Computed values

Calculations on antimony-site germanium (Ge_Sb) (site 5 of 5) in Al6In2As3Sb5 in R3m, No. 160 (site fraction 1/15) with HSE06 (remark: doubtful: it includes the strain energy of another functional's geometry) yield a ΔE_sub of 1.18 eV. Calculations on carbon-site boron (B_C) in Hf2CN in R3m, No. 160 (site fraction 1/7) with MS0 (remark: doubtful: it includes the strain energy of another functional's geometry) yield a ΔE_sub of 1.46 eV. With HSE06, we obtain for Sb substituting for Cr in Cr2B in I4/mcm (1 in 16) a ΔE_sub of 2.18 eV. With r²SCAN+D4, we obtain for selenium-site arsenic (As_Se) in Sr5Se4Te in I4/m, No. 87 (site fraction 1/16) a ΔE_sub of 3.11 eV. With LDA, we obtain for Ga substituting for Cd in double perovskite Ba2CdWO6 in Fm-3m (1 in 4) (remark: doubtful: it includes the strain energy of another functional's geometry) a ΔE_sub of 0.00 eV. With HSE06+D3(BJ), we obtain for selenium-site bismuth (Bi_Se) in Pt3Nb2S8Se2 in P-3m1, No. 164 (site fraction 1/6) a ΔE_sub of 0.82 eV. Calculations on B substituting for Zn in Sr2Zn2Sb2O in P63/mmc (1 in 12) with r²SCAN+D3(BJ) (remark: doubtful: it includes the strain energy of another functional's geometry) yield a ΔE_sub of 2.07 eV. With PET-MAD-S 1.6 (machine-learned potential), we obtain for Ge substituting for Al in Hf3Ti3Al2 in Pmmm (1 in 8) a ΔE_sub of -0.63 eV. Calculations on Hg substituting for Al in Al2C in P63/mmc (1 in 36) with PET-OMat-S (machine-learned potential) yield a ΔE_sub of 2.21 eV. Calculations on Ga substituting for Pb (site 2 of 2) in LiIrPb2O6 in R3 (1 in 8) with AM05 (remark: doubtful: it includes the strain energy of another functional's geometry) yield a ΔE_sub of -0.58 eV. Calculations on silicon-site germanium (Ge_Si) in Ti4Si2CN in P-3m1, No. 164 (site fraction 1/8) with PBEsol yield a ΔE_sub of 0.03 eV. Calculations on gallium-site cadmium (Cd_Ga) (4-fold site) in Ga4CoRuSc3 in P3, No. 143 (site fraction 1/12) with r²SCAN yield a ΔE_sub of 1.19 eV.